Calculated properties

[r2SCAN meta-GGA] RaBaTi₂Si₃O₁₂ [P2₁3, No. 198]: density = 4.85 g/cm³, cohesive energy = 6.44 eV/atom
[r2SCAN meta-GGA] CdBe3Te4 [I-42m]: density = 5.31 g/cm³, energy above competing phases = 40 meV/atom, cohesive energy = 3.14 eV/atom
[r2SCAN meta-GGA] K₂UW₂O₁₀ [Pnma, No. 62]: density = 6.01 g/cm³, energy above competing phases = -9 meV/atom, cohesive energy = 6.08 eV/atom
[r2SCAN meta-GGA] Re₃CO [P3̄m1, No. 164]: density = 16.37 g/cm³, energy above competing phases = 11 meV/atom, cohesive energy = 7.15 eV/atom, states at Fermi level = 0.11 per eV per atom
[r2SCAN meta-GGA] gamma′-V₂O₅: density = 3.13 g/cm³, energy above competing phases = 19 meV/atom, cohesive energy = 5.82 eV/atom; vs lab value: V2O5 (orthorhombic, Pmmn): cohesive energy 5.629 eV per atom (atomization energy at 0 K); V2O5 (rhombic, Pmmn): density 3.357 g/cm³ (291 K)
[r2SCAN meta-GGA] VPd₇Al₁₂ [P3m1, No. 156], NSP calculation: density = 5.81 g/cm³, cohesive energy = 4.47 eV/atom, states at Fermi level = 0.422 per eV per atom
[r2SCAN+rVV10] Cs6RbSiAs7S15 [P1]: density = 3.36 g/cm³, energy above competing phases = 31 meV/atom, cohesive energy = 3.41 eV/atom
[r2SCAN meta-GGA] HgIr₂Se₄ [P2₁/m, No. 11]: density = 8.53 g/cm³, energy above competing phases = 87 meV/atom, cohesive energy = 3.83 eV/atom
[r2SCAN+rVV10] KCu2SiSe4 [I-42m]: density = 4.72 g/cm³, energy above competing phases = 75 meV/atom, cohesive energy = 3.65 eV/atom, states at Fermi level = 0.48 per eV per atom
[r2SCAN+rVV10] GeP₂N₄ [Pna2₁, No. 33]: density = 3.75 g/cm³, energy above competing phases = -57 meV/atom, cohesive energy = 4.78 eV/atom
[r2SCAN meta-GGA] Na₂LiSi₃B₃ [P6₃/mcm, No. 193]: density = 2.05 g/cm³, energy above competing phases = 100 meV/atom, cohesive energy = 4.09 eV/atom, states at Fermi level = 0.08 per eV per atom
[r2SCAN+rVV10] CdSnAs₂ [Pbam, No. 55]: density = 5.59 g/cm³, energy above competing phases = 46 meV/atom, cohesive energy = 2.86 eV/atom, states at Fermi level = 0.00 per eV per atom; vs lab value: CdSnAs2 (chalcopyrite, I-42d): density 5.72 g/cm³
[r2SCAN meta-GGA] TiNb3Re2B4 [Amm2]: density = 10.46 g/cm³, energy above competing phases = -22 meV/atom, cohesive energy = 7.18 eV/atom, states at Fermi level = 0.31 per eV per atom
[r2SCAN meta-GGA] Ca₃Ga₂ [P4₂/mnm, No. 136]: density = 3.18 g/cm³, energy above competing phases = 43 meV/atom, cohesive energy = 2.81 eV/atom, states at Fermi level = 0.56 per eV per atom
[r2SCAN meta-GGA] Zr₁₄N₁₉ [C2/m, No. 12]: density = 5.68 g/cm³, energy above competing phases = 66 meV/atom, cohesive energy = 6.89 eV/atom
[r2SCAN meta-GGA] SrCN₂ [R3̄c, No. 167], NSP calculation: density = 3.05 g/cm³, cohesive energy = 5.64 eV/atom
[r2SCAN+U] KFeGe2SiO8 [P-1]: density = 3.26 g/cm³, energy above competing phases = 31 meV/atom
[r2SCAN+rVV10] CsK₇Si₈ [P4₁22, No. 91]: density = 2.17 g/cm³, energy above competing phases = 18 meV/atom, cohesive energy = 3.00 eV/atom
[r2SCAN meta-GGA] InGa₂AlO₆ [Pbcn, No. 60]: density = 5.76 g/cm³, energy above competing phases = 67 meV/atom, cohesive energy = 5.14 eV/atom
[r2SCAN+rVV10] YHf₂O₅Cl [P2₁/c, No. 14]: density = 7.73 g/cm³, energy above competing phases = 30 meV/atom, cohesive energy = 7.41 eV/atom
[DFT-LDA] OsGe₂ [C2/m, No. 12]: density = 12.20 g/cm³, energy above competing phases = -37 meV/atom, states at Fermi level = 0.16 per eV per atom; vs lab value: density 11.1 g/cm³ (monoclinic, pycnometric)
[r2SCAN meta-GGA] Ga₂Ti₄N₃ [P3̄m1, No. 164]: density = 5.78 g/cm³, energy above competing phases = 52 meV/atom, cohesive energy = 5.73 eV/atom, states at Fermi level = 0.46 per eV per atom
[r2SCAN meta-GGA] S4O11 [P1]: density = 2.30 g/cm³, energy above competing phases = 30 meV/atom, cohesive energy = 3.94 eV/atom
[r2SCAN meta-GGA] RhSnF₇ [Pnna, No. 52]: density = 4.51 g/cm³, cohesive energy = 3.87 eV/atom
[r2SCAN meta-GGA] Ni10Co5OsTe32 [C2/m]: density = 7.55 g/cm³, energy above competing phases = 14 meV/atom, cohesive energy = 3.34 eV/atom, states at Fermi level = 0.45 per eV per atom
[r2SCAN+rVV10] HgBe₂Te₃ [Cmc2₁, No. 36]: density = 6.44 g/cm³, energy above competing phases = 34 meV/atom, cohesive energy = 3.00 eV/atom
[r2SCAN meta-GGA] Ni₆IrCu [Fm3̄m, No. 225]: density = 11.24 g/cm³, energy above competing phases = 22 meV/atom, cohesive energy = 4.85 eV/atom, states at Fermi level = 1.04 per eV per atom
[r2SCAN meta-GGA] CsB₂C₁₂ [P6/m, No. 175]: density = 2.07 g/cm³, energy above competing phases = 70 meV/atom, cohesive energy = 6.99 eV/atom, states at Fermi level = 0.17 per eV per atom
[r2SCAN+rVV10] NaScS₂ [R3̄m, No. 166]: density = 2.76 g/cm³, energy above competing phases = -174 meV/atom, cohesive energy = 4.91 eV/atom
[r2SCAN meta-GGA] Ni₄Cu₄GaAl₇ [P4̄3m, No. 215]: density = 6.33 g/cm³, energy above competing phases = 39 meV/atom, cohesive energy = 4.31 eV/atom, states at Fermi level = 0.22 per eV per atom
[SCAN] Sr4Bi2O [I4/mmm]: density = 5.98 g/cm³
[r2SCAN meta-GGA] SrO₂ [Immm, No. 71]: density = 4.36 g/cm³, energy above competing phases = 23 meV/atom, cohesive energy = 4.57 eV/atom; vs lab value: SrO2 (tetragonal, I4/mmm): density 4.71 g/cm³ (X-ray density)